DFT results

r2SCAN+rVV10 predicts that monoclinic Ga4GeO8(201) on top of cubic BeS(110) has a work of separation of 0.750 J/m², a shortest distance across of 1.56 Å and an interface dipole of -0.360 eV. r²SCAN predicts that Hf2Sn (No. 62) has a formation energy of -0.36 eV/atom.